Formula & Space group & Theory & Bulk modulus [GPa] \\
\hline
rhombohedral ordered GaSe0.5S0.5 & R3m, rhombohedral & GGA-PBEsol & 47 \\